Q: What does HSE06 give for monoclinic Zn2Al2TaN5 (Cc)?
A: The calculated band gap is 4.14 eV.

Task: estimate the r2SCAN result for rhombohedral Li3(CN2)(N3) (R3m).
Answer: calculated band gap 3.46 eV

Q: What does PBE give for monoclinic K3CoS3 (C2/m)?
A: The calculated band gap is 0.13 eV.

Task: estimate the r2SCAN result for CuHgPS4 (I-4).
Answer: calculated band gap 1.53 eV

Task: estimate the r2SCAN result for monoclinic Rb3VO(CO3)(O2)2 (Cm).
Answer: calculated band gap 2.67 eV

Task: estimate the r2SCAN result for monoclinic LiMnOCl (C2/m).
Answer: calculated band gap 2.70 eV

Q: What does PBE give for tetragonal Ta4WReB4 (P4/m)?
A: The calculated band gap is 0.00 eV.

Q: What does r2SCAN give for tetragonal UZrTe8 (P4/mcc)?
A: The calculated band gap is 0.00 eV.

Q: What does HSE06 give for Na3GdO3 (Pm-3m)?
A: The calculated band gap is 2.66 eV.

Task: estimate the HSE06 result for monoclinic PdBr2 (palladous bromide) (P21/c).
Answer: calculated band gap 1.56 eV

Task: estimate the r²SCAN+rVV10 result for CsGaB2O5 (C2).
Answer: calculated band gap 5.01 eV

Task: estimate the HSE06 result for CoFe2O4 (Imma).
Answer: calculated band gap 2.05 eV

Q: What does r2SCAN give for trigonal Ba2CoTaSe6 (P-3m1)?
A: The calculated band gap is 0.29 eV.

Task: estimate the HSE06 result for trigonal AcSbSiO6 (P312).
Answer: calculated band gap 5.46 eV

Q: What does r2SCAN give for Li2CoInO4 (C2/m)?
A: The calculated band gap is 2.12 eV.

Task: estimate the r²SCAN+D4 result for monoclinic CH3SBr (P21).
Answer: calculated band gap 2.11 eV

Task: estimate the HSE06 result for tetragonal KH2I2 (P-4m2).
Answer: calculated band gap 2.06 eV

Task: estimate the HSEsol result for trigonal Na2SnTe2 (P-3m1).
Answer: calculated band gap 1.25 eV

Task: estimate the r2SCAN result for hexagonal ThGeO4 (thorium orthogermanate) (P6222).
Answer: calculated band gap 5.04 eV

Task: estimate the r²SCAN+U result for trigonal NaBaVO4 (sodium barium orthovanadate) (P3).
Answer: calculated band gap 4.19 eV

Q: What does r²SCAN+rVV10 give for MgPO3F (R-3)?
A: The calculated band gap is 6.88 eV.

Task: estimate the r2SCAN result for trigonal BaB2O3F2 (P31m).
Answer: calculated band gap 7.76 eV

Task: estimate the HSE06 result for orthorhombic Li2Hg4O3 (Fmm2).
Answer: calculated band gap 1.78 eV

Q: What does HSE06 give for tetragonal KYBe4N4 (I4/mcm)?
A: The calculated band gap is 3.17 eV.